First-principles data

r2SCAN on HSE06 geometries run on 4H-SiC in P63mc, vanadium incorporated on the silicon sublattice paired with antisite silicon on the carbon sublattice, 4H polytype, charge -1, spin 1, on the quasi-cubic site of C and the quasi-cubic site of Si, about C3v symmetry, nucleus: Si with 3 C at 1.88 to 1.89 Å and 1 Si at 2.17 Å, 3.78 Å from the atom with the most spin, mean of 3 alike (remark: the isotropic part lacks core polarization) finished: ²⁹Si isotropic hf coupling (Axx + Ayy + Azz)/3 = -14.1 MHz, ²⁹Si dipolar hyperfine coupling T (A∥ = a_iso + 2T) = -0.93 MHz
PBEsol on HSE06 geometries run on zinc-blende Si0.5Ge0.5, Mn(Si) center, an ordered alloy, charge +1, spin 1, about Td symmetry, nucleus: Si with 4 Ge at 2.40 Å, 6.8 Å from the atom with the most spin, mean of 12 alike (remark: may be spin-contaminated; the isotropic part lacks core polarization) finished: ²⁹Si isotropic hf coupling (Axx + Ayy + Azz)/3 = -0.48 MHz, ²⁹Si dipolar hyperfine coupling T (A∥ = a_iso + 2T) = 0.15 MHz
r2SCAN on HSE06 geometries run on diamond cubic Si in Fd-3m, (Te(Si) + Al(Si)) complex, charge 0, spin 1/2, about C3v symmetry, nucleus: Si with 4 Si at 2.35 to 2.36 Å, 3.64 Å from the atom with the most spin, mean of 6 alike (remark: the cell is far too small for this state; the isotropic part lacks core polarization) finished: ²⁹Si isotropic hf coupling (Axx + Ayy + Azz)/3 = -11.0 MHz, ²⁹Si dipolar hyperfine coupling T (A∥ = a_iso + 2T) = -0.55 MHz
PBEsol on HSE06 geometries run on alpha-quartz SiO2, Ir(i) center, charge 0, spin 1/2, about C1 symmetry, nucleus: Si with 4 O at 1.61 to 1.63 Å, 2.67 Å from the atom with the most spin (remark: the isotropic part lacks core polarization) finished: ²⁹Si isotropic hf coupling (Axx + Ayy + Azz)/3 = -4.51 MHz, ²⁹Si dipolar hyperfine coupling T (A∥ = a_iso + 2T) = -0.65 MHz
DD-PBE0 on HSE06 geometries run on zircon-type ZrSiO4, (Va(O) + F(O)) complex, charge -2, spin 1/2, about Cs symmetry, nucleus: Si with 2 O at 1.73 Å and 1 Zr at 2.52 Å, 2.52 Å from the atom with the most spin (remark: the isotropic part lacks core polarization) finished: ²⁹Si isotropic hf coupling (Axx + Ayy + Azz)/3 = 82.3 MHz, ²⁹Si dipolar hyperfine coupling T (A∥ = a_iso + 2T) = -13.6 MHz